Calculated properties

- gas-phase dissociative electron attachment e⁻ + W(NtBu)2(NMe2)2 → W(NtBu)2(NMe2)⁻ + NMe2: B2GP-PLYP-D3(BJ)//ωB97X-D3(BJ) (remark: not checked against measurements) thermochemical threshold energy at 0 K 2.73 eV